Computed values

Within r²SCAN+rVV10, TaSe5 (space group Cmcm) is found to have an average imaginary part of the interband relative permittivity (800–2500 nm) of 21.
SnZn5Ce2 (space group Cmcm, #63) was studied in r2SCAN, where its NN Zn–Zn separation equals 2.54 angstrom, its Zn–Sn nearest-neighbor distance equals 2.66 angstrom and its Ce–Zn nearest-neighbor distance equals 3.12 angstrom.
Within r2SCAN, BiAgP2O7 (space group P2_1/c, #14) is found to have a me* at 8° from the (100) plane normal of 0.58 m_e, an effective mass mn* for electrons 8° away from the c axis of 1.1 m_e and an effective electron mass in the b direction of 1.1 m_e.
Within r²SCAN+rVV10, AlGaCs2Se4 (space group C2, #5) is found to have an Al–Se nearest-neighbor distance of 2.40 angstrom, a Ga–Se nearest-neighbor distance of 2.41 angstrom and a Cs–Se nearest-neighbor distance of 3.74 angstrom.
Within r2SCAN, Sc3CeLi4Se8 (space group R-3m, #166) is found to have a μ0M of 0.033 T.
BaAgBi2 (space group P4/nmm) was studied in r²SCAN+rVV10, where its ε2 at 3 eV excluding the intraband (Drude) term equals 13 and its ε2 at 5 eV excluding the intraband (Drude) term equals 5.9.
Within HSE06, InLa2K3S6 (space group C2/m, #12) is found to have a computed Eg (direct) of 3.07 eV and a computed Eg (with SOC) of 2.90 eV.
GaPt2Y2 (space group Immm, #71) was studied in r2SCAN, where its average Bader charge of Y equals 1.72 e, its average Bader charge of Pt equals -1.64 e and its average Bader charge of Ga equals -0.17 e.